[PET-OMat-S (machine-learned potential)] Cu3Zn5Au3 [Cm, #8]: E_f = -0.16 eV per atom
[PBEsol] Nb6TiHf [Cmmm, #65], vanadium-for-Nb substitution (next to 2 Hf, 10 Nb and 2 Ti), site fraction 1/24: near-Fermi-level density of states (DOS, window half-width ≈ 0.4 eV) = 1.504 states/eV per atom